Calculated properties

Within r2SCAN, indium-doped wurtzite AlN (25% of cation sites) with dopants filling consecutive basal planes in turn (no applied stress, Al36In12N48 supercell, polarity inversion in 48 f.u. via the lowest-energy unconstrained route found) (remark: not checked against measurements) is found to have a ferroelectric switching energy barrier of 91.8 meV per formula unit.
Within r2SCAN+rVV10, wz-AlN with a cation-site La concentration of 4.17% (zero external stress, single Al46La2N48 SQS cell, lowest-lying free (unconstrained) switching path found, 48-f.u. cell) (remark: not checked against measurements) is found to have a ferroelectric switching energy barrier of 80.0 meV per formula unit.